Computed values

compound & system & theory & result \\
\hline
(CH3)2NNH2* → CH3N(CH2)NH2* + H* on Rh(111) with 2.5 Me-amd per nm² & 1.57 nm² cell, Me-amd: N,N'-dimethylacetamidinate & rev-vdW-DF2 & stretched C-H bond length in the TS geometry (bond breaking) 1.57 Å; imaginary frequency of the transition state (magnitude, rigid slab) 831 cm-1; net atomic Bader charges summed over the adsorbate in the transition state 0.15 e; zero-point energy contribution to the forward activation barrier -0.17 eV \\
h-BN & complex of a substitutional O impurity at the N site and a substitutional O impurity at the N site, in the -1 charge state, C1 point group, lattice fixed at experiment & HSE06 & avg. O–B separation (2 B neighbours, O of the defect nearer to its closest B) 1.375 Å; average O–B bond length (2 bonds) for the defect O atom farther from its nearest B 1.404 Å \\